Simulation summary

With r2SCAN+rVV10, we obtain for P42/mnm MgSb2O6(100) on P41212 TeO2(101) a work of separation of 0.719 J/m², a shortest distance across of 2.01 Å and an interface dipole of 0.905 eV. Calculations on P63/mmc Mg(10-10) on Pm-3m LuMg(100) with r2SCAN+rVV10 yield a work of separation of 1.74 J/m², a shortest distance across of 3.02 Å and a contact potential of 0.369 eV.